When Zr12CrAlN16(001) (P4/mmm) is calculated with DFT-PBEsol, the surface energy is 1.46 J/m2. When AcKS2(100) (I41/amd) is calculated with r2SCAN+rVV10, the surface energy is 0.46 J/m2. We ran DFT-PBEsol on Rh2ZrY4N(111) (C2/c) and found that its surface energy is 1.40 J/m2. When the (101) surface of Na2LiMg2In3 (P-4m2) is calculated with DFT-r2SCAN, the surface energy is 0.45 J/m2. We ran r2SCAN+rVV10 on the (010) surface of NO2F (Cmc21) and found that its surface energy is 0.12 J/m2. We ran DFT-r2SCAN on SrLi2GeS4(101) (I-42m) and found that its surface energy is 0.60 J/m2. When GaNi8Co4Fe3(101) (I4/mmm) is calculated with DFT-r2SCAN, the surface energy is 2.40 J/m2. We ran DFT-r2SCAN on Al5Ti(10-11) (P6322) and found that its surface energy is 1.31 J/m2.